Calculated properties

Compound & Space group & Method & Mean nearest-neighbour (NN) distance of indium for a coordination number of 4 [angstrom] & Mean nearest-neighbour (NN) distance of gallium for a coordination number of 4 [angstrom] \\
\hline
Cu2 Ga1 In1 Mg1 S5 & Cm & hybrid DFT (HSE06) & 2.468 & 2.317 \\